orthorhombic C₄N₄Te [#19] / DD-RSH-CAM with spin-orbit coupling / computed lowest direct band-to-band transition energy minus band gap in DD-RSH-CAM: 0.00 eV
trigonal barium zincate [#152] / DD-RSH-CAM with spin-orbit coupling / computed lowest direct band-to-band transition energy minus band gap in DD-RSH-CAM: 0.01 eV